DFT results

1. BaSc2Si3O10 (P2_1/m, no. 11): r2SCAN shifted to the HSE06 gap refractive index extrapolated to infinite wavelength 1.75, high-frequency dielectric constant 3.05, 589 nm refractive index 1.76, birefringence in the long-wavelength limit 0.037, birefringence Δn at 589 nm 0.040, Abbe value 58
2. CaMg2F6 (C2/m, no. 12): r2SCAN density-of-states mass of conduction electrons 0.59 m₀, CB effective density of states at 300 K 1.1e+19 cm⁻³, energy difference between the first and second conduction bands 2.09 eV, valence-band hole effective mass 13 m₀, hole density-of-states effective mass 23 m₀, effective density of states for holes at T = 300 K 2.7e+21 cm⁻³
3. BaMgAg3 (P6_3/mmc, no. 194): r2SCAN main component Vzz of the EFG tensor at Ba -2.48 ×10²¹ V/m², quadrupole asymmetry parameter for barium 0.00, magnitude of the Ba quadrupole coupling constant 14.1 MHz, highest Ba NQR frequency 7.07 MHz, main component Vzz of the EFG tensor at Mg -0.03 ×10²¹ V/m², main component Vzz of the EFG tensor at Ag -9.01 ×10²¹ V/m²
4. CmIBr2 (C2/m, no. 12): r2SCAN+rVV10 calculated bandgap energy 3.09 eV
5. Sr2Ir2O7 (Fd-3m): r2SCAN magnitude of ms(Ir) with SOC 0.00 μ_B, total ms (with SOC) 0.16 μB per formula unit
6. Ca2Mg3H10 (C2/m, no. 12): HSE06 calculated minimum direct band gap 3.69 eV, calculated band gap including spin-orbit coupling 3.50 eV
7. ZrNiRuGa (F-43m, no. 216): r2SCAN V/N 14.8 Å3/atom
8. SrYAgTe3 (P2_1/m, no. 11): r2SCAN+rVV10 main component Vzz of the EFG tensor at Ag 1.63 ×10²¹ V/m², quadrupole asymmetry parameter for silver 0.23, main component Vzz of the EFG tensor at Sr -2.21 ×10²¹ V/m², quadrupole asymmetry parameter for strontium 0.36, magnitude of the Sr quadrupole coupling constant 16.3 MHz, highest Sr NQR frequency 2.69 MHz
9. TiSbTe4 (C2/m, no. 12): r2SCAN+rVV10 second-order elastic constant C44 28.0 GPa, second-order elastic constant C55 19.6 GPa, second-order elastic constant C66 8.0 GPa, second-order elastic constant C15 -14.7 GPa, second-order elastic constant C25 3.6 GPa, second-order elastic constant C35 -14.3 GPa
10. Sr3Ta2O8 (C2/c, no. 15): r2SCAN energy spacing of the two uppermost valence bands 0.02 eV
11. FrHgF5 (Imma, no. 74): r2SCAN Fermi-level density of states g(EF) in the presence of SOC 0.31 per eV per atom
12. Rb2KPuO5 (Immm, no. 71): r2SCAN second-order elastic constant C44 16.9 GPa, second-order elastic constant C55 11.2 GPa, second-order elastic constant C66 2.2 GPa
13. Hf6RhSe2 (P-62m): r2SCAN ΔHf -0.72 eV/atom
14. VSbTe4 (C2/m): r2SCAN+rVV10 second-order elastic constant C11 31.5 GPa, second-order elastic constant C12 18.8 GPa, second-order elastic constant C13 21.3 GPa, second-order elastic constant C22 65.9 GPa, second-order elastic constant C23 28.0 GPa, second-order elastic constant C33 82.4 GPa
15. SrYAu (P4/nmm, no. 129): r2SCAN reflectance at 450 nm 39 %, reflectance at 550 nm 51 %, reflectance at 633 nm 55 %, reflectance at 650 nm 54 %
16. BaSrCa2Se4 (P2/m, no. 10): r2SCAN+rVV10 second-order elastic constant C44 38.9 GPa, second-order elastic constant C55 39.0 GPa, second-order elastic constant C66 29.7 GPa, second-order elastic constant C15 -10.7 GPa, second-order elastic constant C25 10.8 GPa, second-order elastic constant C35 0.1 GPa
17. C28H30N4O4 (P-1, no. 2): r2SCAN+rVV10 average QTAIM charge of C 0.26 e, average QTAIM charge of H 0.09 e, average QTAIM charge of O -1.19 e, average QTAIM charge of N -1.32 e
18. nickel pyrovanadate (P2_1/c, no. 14): r2SCAN+U K0 116 GPa
19. CaGa2MoO6 (C2/c, no. 15): r2SCAN+U conduction-band effective mass 5.90 m₀
20. Na2CaPuBr8 (P2/m, no. 10): r2SCAN+rVV10 ΔHf -1.80 eV/atom
21. Hf2MoO4(PO4)2 (Pbcn, no. 60): r2SCAN calculated minimum direct band gap 3.70 eV, calculated band gap including spin-orbit coupling 3.69 eV
22. TiRh6Al (P4/mmm, no. 123): r2SCAN imaginary part of the interband dielectric function at 0.5 eV 81, imaginary part of the interband dielectric function at 0.75 eV 56, imaginary part of the interband dielectric function at 1 eV 68, imaginary part of the interband dielectric function at 1.25 eV 54, imaginary part of the interband dielectric function at 1.5 eV 55, imaginary part of the interband dielectric function at 2 eV 40
23. YbPdGe2 (Immm, no. 71): r2SCAN perceptual lightness L* 77, a* (CIELAB colour) 1, yellowness (b*) 5, chroma C* 5
24. URuH6 (R-3m, no. 166): HSE06 calculated minimum direct band gap 2.42 eV
25. SrMgAg2Au4 (R-3m, no. 166): r2SCAN ħω_p 5.66 eV, vF,rms 8.84 ×10⁵ m/s, product of resistivity and mean free path 14.3 ×10⁻¹⁶ Ω m², smallest intraband plasma frequency 4.40 eV, Drude plasma energy (maximum over directions) 6.19 eV, ρλ along the most favorable axis 12.3 ×10⁻¹⁶ Ω m²
26. Sr3La2CoFe4O15 (R-3m, no. 166): r2SCAN+U V/N 11.6 Å3/atom
27. Dy2ZnS4 (Pnma): r2SCAN shifted to the HSE06 gap na(589 nm) 2.43, refractive index for 589 nm light polarised parallel to the b-axis 2.45, refractive index along the c axis at 589 nm 2.43
28. KCaPS4 (P2_1/m, no. 11): r2SCAN+rVV10 shifted to the HSE06 gap absorption threshold for vertical transitions at α = 1 μm⁻¹ 4.17 eV, calculated absorption threshold measured from the band-gap energy 0.43 eV, absorption threshold for vertical transitions at α = 10 μm⁻¹ 4.66 eV, direct contribution to the absorption coefficient at 589 nm 0.00 per μm, η_max of an ideal 0.5 μm thick solar cell (direct transitions only) 0.0 %
29. Ta5NbMo6 (Immm, no. 71): r2SCAN average atomic basin volume of tantalum from Bader analysis 15.6 Å^3, average atomic basin volume of niobium from Bader analysis 14.7 Å^3, average atomic basin volume of molybdenum from Bader analysis 17.8 Å^3
30. Zr2TeSe2 (C2/c, no. 15): r2SCAN Fermi-level density of states g(EF) in the presence of SOC 0.57 per eV per atom
31. YNi2RuB (P4/mmm, no. 123): r2SCAN optical absorption per unit volume of a small spherical particle in water between 400 and 700 nm 14 μm²/μm³, optical absorption per unit volume of a small spherical particle in water between 700 and 1350 nm 3.9 μm²/μm³
32. GdYbAgS3 (C2/m): r2SCAN per-atom electron population of the occupied Ag(4d) states 9.8, occupied Ag 4d band center relative to the Fermi level -5.02 eV, per-atom electron population of the occupied Gd(5d) states 1.9, per-atom electron population of the occupied Gd(4f) states 7.1, occupied Gd 4f band center relative to the Fermi level -6.08 eV, per-atom electron population of the occupied Yb(5d) states 1.5